First-principles data

* a-WO3 surface (4.1 OH nm⁻²) representing the native oxide of tungsten, tetrakis(tert-butoxo)hafnium adsorbed, surface cell area 1.46 nm²: optB88-vdW//r2SCAN+rVV10 (remark: not checked against measurements; one patch of a glass that a learned potential made) molecular E_ads, negative for exothermic adsorption -1.77 eV
* indium gallium oxide (amorphous, 1 In per 5 Ga), Ga atom (neighbours O at 1.82, 1.83, 1.88 and 2.01 Å; nearest metal In at 2.85 Å; 3.61 Å from the defect) at an O vacancy holding one H (charge 0; as H on metal; the missing O was bonded to 3 Ga; nearest metals Ga at 1.7 Å, Ga at 1.9 Å, Ga at 2.2 Å, In at 3.1 Å and Ga at 3.4 Å): r²SCAN (remark: not checked against measurements; a learned potential made the glass; this method's Ga and In couplings were 30 to 70% too small in two measured radicals; the isotropic part lacks core polarization; this form is never the stable one in HSE06) isotropic average Tr(A)/3 of the ⁶⁹Ga hyperfine tensor 187 MHz, gallium-69 principal hyperfine value of least magnitude 177 MHz, ⁶⁹Ga hyperfine principal value (intermediate in magnitude) 178 MHz, ⁶⁹Ga hyperfine tensor eigenvalue of greatest magnitude 204 MHz
* reaction Ru(dmbd)(CO)* → Ru(dmbd)* + CO* on Ru/Si-terminated CsCl-type RuSi(110), dmbd: 2,3-dimethylbutadiene: r2SCAN+rVV10//rev-vdW-DF2 (remark: this method puts whole depositions too far uphill) ΔE of reaction with adsorbates at infinite separation 0.13 eV
* Cl on the Ni site at the Σ11 (113)[1-10] symmetric tilt grain boundary in fluorite NiSi2, substitutional at a Ni site 0.5 Å from the GB plane, one solute per 0.72 nm²: r²SCAN (remark: not checked against measurements; the solute relaxes over 1 Å off that site) segregation energy E_seg (zero: solute substituting in bulk NiSi2, negative: bound) -2.61 eV
* TiN(111), with a full layer of O in the places of the next N, and H on one O in three, surface Ti atom (bonded to 3 O, and to 2 Cl of the adsorbate; 1.0 Å above the adsorbate-free surface's top heavy atom) beside reacted Cl2 (split into 2 × Cl (on Ti)), coverage 1.08 per nm²: r2SCAN ΔSCF on r2SCAN+rVV10 geometries (remark: its lab check passed, but had no case like this; an idealized termination; other products may be lower) Ti 2p3/2 CLS relative to the substrate component 1.34 eV, Ti 2p3/2 XPS shift due to initial-state effects, measured from the substrate's own peak 1.61 eV, final-state component of the Ti 2p3/2 CLS (referenced to the substrate line) -0.27 eV
* decomposition of adsorbed SiH2N(CH3)2 to adsorbed N(CH3)2 and adsorbed SiH2 on the Mo(321) surface: RPBE//rev-vdW-DF2 (remark: not checked against measurements) ΔE of reaction with adsorbates at infinite separation -0.88 eV
* ring-C6 adsorbed on Si-terminated C54-TiSi2(111), ring-C6: a ring of bare carbon atoms: rev-vdW-DF2 (remark: the surface itself rearranges) shortest C–Si bond length between adsorbate and surface 1.84 Å, shortest C–Ti bond length between adsorbate and surface 2.21 Å, maximum C–C bond distance in the adsorbate 1.46 Å
* reaction Ir(acac)3(g) + 9/2 N2H4(g) → Ir(s) + 9 HCN(g) + 6 CO(g) + 15 H2(g), acac: acetylacetonate: rev-vdW-DF2 (remark: this method missed its lab check, putting depositions too far uphill) ΔE_elec of reaction 19.59 eV, reaction free energy ΔG(T = 200 °C, pi = 1 bar for each gas) -1.37 eV, reaction free energy ΔG(T = 300 °C, pi = 1 bar for each gas) -4.84 eV, reaction free energy ΔG(T = 400 °C, pi = 1 bar for each gas) -8.34 eV
* amorphous Si3N4 with 4.3 NH2 and 4.3 NH per nm², carrying the product of N-H* + MoCl5 → N-MoCl4* + HCl, H2 adsorbed, 1.16 nm² cell, gas at 10 Pa: transition-state theory on rev-vdW-DF2//r2SCAN+rVV10 (remark: not checked against measurements; one patch of a glass that a learned potential made; the precursor's own reaction is doubtful; the slab has a lower form) log₁₀ of the equilibrium fractional surface coverage of the undissociated molecule at 250 °C, reactions excluded -7.5
* reaction NH* + O* → OH* + N* on Al-terminated γ-TiAl(110): RPBE//rev-vdW-DF2 E_act vs. separately adsorbed reactants 1.18 eV
* interstitial H in amorphous In-Ga oxide (In:Ga = 1:1), mean over 5 sites with 2 In around the site: HSE (remark: a learned potential made the glass; not checked against measurements; in r2SCAN it would probably ionise first at some sites) minimum single-hop migration barrier of H among metal sites, q = -1 1.03 eV
* gaseous IrCl2(OH), name: dichloro(hydroxo)iridium: ωB97M-V//ωB97X-D3(BJ) (remark: a ground state's spin is unsure) ground-state spin multiplicity (2S + 1) 1
* amorphous indium gallium zinc oxide with an atomic ratio of In:Ga:Zn = 5:1:6, O atom (bonded to 1 In and 2 Zn; 3.58 Å from the defect) at interstitial H (charge +1; as a hydroxyl; nearest metals Zn at 2.5 Å, In at 2.5 Å, Ga at 2.6 Å, Zn at 2.7 Å and Zn at 3.0 Å): r²SCAN (remark: such values missed their lab check; a learned potential made the glass; includes a lasting rearrangement of the glass) ¹⁷O quadrupole coupling C_Q (eQV_zz/h) -5.13 MHz, asymmetry parameter η of the electric field gradient tensor 0.81
* wurtzite CoO(0001) with 5.7 bridging OH per nm² (a model of cobalt's native oxide), reaction RuCp2 → C10H9Ru* + H* (by C-H scission, and then H2O leaves to the gas, taking the surface's OH with it; RuCp2 = bis(cyclopentadienyl)ruthenium), 1.40 nm² cell, gas at 10 Pa: transition-state theory on optB88-vdW//r2SCAN+rVV10 (remark: not checked against measurements; this method nearly closes the oxide's gap) Arrhenius-form activation energy for release of the gaseous product from the surface at 250 °C 0.82 eV, lg(k_des/s⁻¹) for gaseous product desorption, T = 250 °C 8.9
* perovskite SrTiO3 with 1 Sr replaced by Ba in a supercell of 4 formula units, (001) film clamped to the lattice of SrVO3, space group Cmm2, pseudocubic axes a ≤ b: r2SCAN+rVV10 (remark: this method missed its lab check; for one orientation of the dopants; the cell is polar, so this may be a frozen ferroelectric's response; r2SCAN+rVV10 missed a lab check of how strain shifts anatase's soft mode; omits the quantum motion that keeps real SrTiO3 non-polar) ω_soft (E ∥ a) 170 cm-1, soft TO mode frequency for E ∥ b 80 cm-1, soft-mode frequency (E ∥ c) 66 cm-1, ratio of the soft-mode dielectric strength to the ionic permittivity along a 0.21, Δε_soft/ε_ion along b 0.21, c-axis soft-mode contribution normalized to the c-axis ionic dielectric constant 0.34
* a free-standing (110) film of 8 cation layers cut from polar orthorhombic (Pca21) Hf0.5Zr0.5O2, polar axis c, Hf and Zr in alternate planes, with 3 HCl taken up on each face per 37 Å² cell: r2SCAN+rVV10 (remark: not checked against measurements; sensitive to the arrangement of H) absolute difference in E_vac between the top and bottom surfaces 0.01 eV, change in ionization potential relative to the bare film (from the bulk VBM, averaged over both surfaces) 2.52 eV